DFT results

When a (010)-oriented surface of SrHN (space group Cmcm) (12.6 Å thick film) is calculated with r²SCAN, the ionization energy is 2.31 eV.

When a (100)-oriented surface of CuAg2PS4 (space group I-4) (8.3 Å thick film) is calculated with HSE03, the calculated band gap is 2.28 eV.

When Cu substituting for Zn (site 3 of 4) in Cd3Zn4O7 (space group Cm) (1 in 12) is calculated with r2SCANh (remark: doubtful), the calculated widest gap near the Fermi level is 0.786 eV and the calculated gap between filled and empty levels is 0.786 eV.

We ran GGA-PBEsol on a neutral F interstitial defect (F_i) in GaIn3As4 (space group R3m) (48-site supercell) and found that its calculated gap between filled and empty levels is 0.000 eV.

When a neutral vacant Rh site (Va_Rh) (4-fold site) in Rh6LaSi3Sb (space group P-6m2) (33-atom host supercell, chemical potentials taken from the elemental phases) is calculated with OFR2 (remark: doubtful: it includes the strain energy of another functional's geometry), the formation energy is 1.11 eV.

We ran HSE on a (001)-oriented surface of Nb2Y2C3 (space group C2/m) (10.9 Å thick film) and found that its calculated band gap is 0.00 eV.

We ran rev-vdW-DF2 on a (0001)-oriented surface of Pd6La2P (space group R-3m) (22.6 Å thick film) and found that its work function is 4.43 eV.

We ran GGA-PBEsol on a neutral vacant O site (Va_O) (site 1 of 4) in monazite-type CaSO4 (24-atom host supercell, chemical potentials taken from the elemental phases) and found that its formation energy is 3.11 eV.

We ran BEEF-vdW on a (110)-oriented surface of Al2PdFe (space group P4/mmm) (6.2 Å thick film) (remark: doubtful: it includes the strain energy of another functional's geometry) and found that its surface energy is 1.91 J/m2.

When a neutral S vacancy in Zn4SSe3 (space group Cm) (32-atom cell) is calculated with HSE12+SOC, the calculated widest gap near the Fermi level is 2.756 eV and the calculated gap between filled and empty levels is 2.756 eV.

We ran r²SCAN on Al substituting for Ga (Al_Ga) in GaPd5P (space group P4/mmm) (1 in every 4 substituted) and found that its substitution energy is -0.64 eV.

When a (110)-oriented surface of Cr2CoSe4 (space group C2/m) (6.8 Å thick film) is calculated with r²SCAN, the work function is 5.11 eV.